fcc Cu bicrystal with an asymmetric 52.2° Σ75 boundary (3 4̄ 0)∥(2 1̄1 10) and interstitial S at the boundary, MLIP stability rank 45/62 (rank 1 most stable), solute coverage 1.04 atoms/nm² by r²SCAN + Landauer transport (remark: this method missed its lab check on pure metals' clean boundaries; the solute changed the boundary's structure) -> Δγ_GB (specific resistance change from the clean GB) 0.11 fΩ m², AR 0.306 fΩ m², electron reflection coefficient R (mean) 26.3 %, Landauer conductance per unit cross-sectional area 0.8607 ×10¹⁵ S/m²
tungsten at the symmetric [1̄11] tilt boundary Σ13 (431) of bcc molybdenum, occupying Mo lattice sites, 0.99 solutes per nm² by PBEsol + Landauer transport (remark: the same calculation in r2SCAN missed its lab check on pure metals' clean boundaries; the solute hardly binds there; the solute's site lies off the boundary plane; may not be converged) -> Δγ_GB (specific resistance change from the clean GB) 0 fΩ m², AR 0.770 fΩ m², electron reflection coefficient R (mean) 48.6 %, Landauer conductance per unit cross-sectional area 0.6309 ×10¹⁵ S/m²
F at the Σ5 (001) twist grain boundary in fcc Rh, substituting for Rh, 2.77 solute atoms per nm² by LAK + Landauer transport (remark: the same calculation in r2SCAN missed its lab check on pure metals' clean boundaries; the solute changed the boundary's structure; may not be converged) -> Δγ_GB (specific resistance change from the clean GB) 0.11 fΩ m², AR 0.485 fΩ m², electron reflection coefficient R (mean) 53.8 %, Landauer conductance per unit cross-sectional area 1.108 ×10¹⁵ S/m²
interstitial N at the Σ3 (112)[1-10] symmetric tilt grain boundary in L12 Al3Sc, solute coverage 0.61 atoms/nm² by PBEsol + Landauer transport (remark: the same calculation in r2SCAN missed its lab check on pure metals' clean boundaries; may not be converged) -> Δγ_GB (specific resistance change from the clean GB) 0.11 fΩ m², AR 1.85 fΩ m², electron reflection coefficient R (mean) 51.1 %, Landauer conductance per unit cross-sectional area 0.2760 ×10¹⁵ S/m²
(112) symmetric tilt grain boundary about the [11̄0] axis in θ-CuAl₂, with Mn replacing Al, solute coverage 1.21 atoms/nm² by LDA + Landauer transport (remark: the same calculation in r2SCAN missed its lab check on pure metals' clean boundaries; may include another fault beside the boundary; a lower structure may exist; what a magnetic solute adds depends strongly on the functional; may not be converged) -> Δγ_GB (specific resistance change from the clean GB) 0.111 fΩ m², AR 0.605 fΩ m², electron reflection coefficient R (mean) 38.7 %, Landauer conductance per unit cross-sectional area 0.6401 ×10¹⁵ S/m²
W at the (202̄1)[12̄10] symmetric tilt grain boundary in hcp Ru, occupying Ru lattice sites, 1.39 solutes per nm² by PBEsol + Landauer transport (remark: the same calculation in r2SCAN missed its lab check on pure metals' clean boundaries; may not be converged) -> Δγ_GB (specific resistance change from the clean GB) 0.057 fΩ m², AR 0.529 fΩ m², electron reflection coefficient R (mean) 44.2 %, Landauer conductance per unit cross-sectional area 0.8343 ×10¹⁵ S/m²
substitutional Si on Al sites at the Σ3 (112)[11̄0] STGB in CsCl-structured RuAl, solute coverage 4.59 atoms/nm² by LAK + Landauer transport (remark: the same calculation in r2SCAN missed its lab check on pure metals' clean boundaries; the solute hardly binds there; the solute's site lies off the boundary plane; may not be converged) -> Δγ_GB (specific resistance change from the clean GB) 0.065 fΩ m², AR 0.761 fΩ m², electron reflection coefficient R (mean) 50.9 %, Landauer conductance per unit cross-sectional area 0.6690 ×10¹⁵ S/m²
C at the asymmetric 52.2° grain boundary (3 -4 0)/(2 -11 10) (Σ75) in CsCl-type NiAl, lowest arrangement found, 1.63 solute atoms per nm² by r²SCAN + Landauer transport (remark: this method missed its lab check on pure metals' clean boundaries; the solute changed the boundary's structure; may not be converged) -> Δγ_GB (specific resistance change from the clean GB) 0.049 fΩ m², AR 0.771 fΩ m², mean electron reflection probability for incidence from the (3 4̄ 0) grain 44.0 %, mean electron reflection probability for incidence from the (2 1̄1 10) grain 44.5 %, Landauer conductance per unit cross-sectional area 0.5741 ×10¹⁵ S/m²
Co solute at the Ir Σ5(210)[001] STGB (fcc), occupying Ir lattice sites, 6.05 solutes per nm² by PBEsol + Landauer transport (remark: the same calculation in r2SCAN missed its lab check on pure metals' clean boundaries; the functionals differ widely on the added resistance; what a magnetic solute adds depends strongly on the functional; may not be converged) -> Δγ_GB (specific resistance change from the clean GB) 0.186 fΩ m², AR 0.634 fΩ m², electron reflection coefficient R (mean) 56.7 %, Landauer conductance per unit cross-sectional area 0.8944 ×10¹⁵ S/m²
substitutional B on Si sites at the Σ11 (113)[11̄0] STGB in fluorite CoSi₂, solute coverage 1.07 atoms/nm² by r²SCAN + Landauer transport (remark: this method missed its lab check on pure metals' clean boundaries; may not be converged) -> Δγ_GB (specific resistance change from the clean GB) -0.18 fΩ m², AR 1.80 fΩ m², electron reflection coefficient R (mean) 59.1 %, Landauer conductance per unit cross-sectional area 0.3276 ×10¹⁵ S/m²